Calculated properties

CdBe$_4$S$_3$Te$_2$ in Imm2 was studied in r²SCAN, where its hole effective mass m$_h$* harmonically averaged over directions equals 0.456 m0.

Within GGA-PBEsol, YZnAsO in P4/nmm (remark: doubtful) is found to have a hole effective mass m$_h$* harmonically averaged over directions of 0.309 m0.